Q: What does PBEsol give for NiAgAu$_{2}$In$_{2}$ (P3m1) (remark: without LO-TO splitting)?
A: The top zone-centre optical mode is 171 cm⁻¹.

Q: What does r2SCAN+rVV10 give for Nb5Ni2 (I4/mmm) (at 4 GPa)?
A: The atomic volume is 15.5 A^3/atom.

Task: estimate the N12-SX result for BI3 (P63/m) (at 6 GPa).
Answer: theoretical direct band gap 2.824 eV

In experiments on CuInS0.5Se1.5 (alloy, I-42d), the band gap is 1.0 eV (film, spray pyrolysis).
Q: What does HSE06 give for ordered CuInS$_{0.5}$Se$_{1.5}$ (P1)?
A: The theoretical band-gap energy is 0.87 eV.